Computed values

Experimentally, MnF2 (P42/mnm) has an ordered moment of 5 μB (rutile, for Mn). PW91 gives rutile MnF2 (space group P42/mnm) (remark: not the ground state) a maximum site-projected spin moment of 4.688 μB.